Crystal  Symmetry  Theory  B0 [GPa]
ScAu8Ga2  P-1  PBEsol  143
tetragonal Na2LiTeF  #123  PET-MAD-S 1.6 (machine-learned potential)  37
trigonal Fe6Co5Ni  #164  EAM (force field)  178
cubic Cu3S2Cl2  #199  MACE-MPA-0 (machine-learned potential)  45
tetragonal Y2VAsO8  #119  PET-OMAD-S (machine-learned potential)  133
AgCu9  C2/m  PBEsol  161
tetragonal Hf2Ta3Nb2C7  #107  MACE-MPA-0 (machine-learned potential)  332
trigonal Pt2AgSe3  #164  PET-OMat-S+D3(BJ) (machine-learned potential)  75
monoclinic Cd2MgHg3Zn2S8  #5  PET-OMAD-S (machine-learned potential)  63
cubic V4Co3Os  #229  PBEsol  247
CaLaS2  P4/mmm  SevenNet-l3i5 (machine-learned potential)  66
Mg3Pd2Au4Zn3  Imm2  PBEsol  121
monoclinic Sn6Si3Ge  #8  PET-OMAD-S (machine-learned potential)  51
monoclinic Cs2KCr3Te6  #12  r2SCAN  34
hexagonal Zr3Ir2AuAl3  #189  PBEsol  166
rhombohedral Sn3PtS8  #166  MACE-MPA-0+D3(BJ) (machine-learned potential)  44